r²SCAN+rVV10 gives a surface Rh atom (bonded to 9 Rh, and to C of the adsorbate; 0.1 Å above the adsorbate-free surface's top heavy atom) beside intact adsorbed Ru(EtCp)2 on clean Rh(111) (coverage = 1.01/nm2) (remark: partly dissociated, with a bond stretched by over 18%) a shortest Rh–Rh bond length of 2.65 Å, a maximum Rh–Rh bond length of 2.77 Å and a bond length between surface Rh and adsorbate C of 2.09 Å.